Calculated properties

TaNbN2 (Pmc21), (010) surface, 11.5 Å film by PBE → work function Φ 3.9 eV
Ga₃AlP₂As₂ (Pm, #6) by PBE0@PBE → calculated E_gap 2.3 eV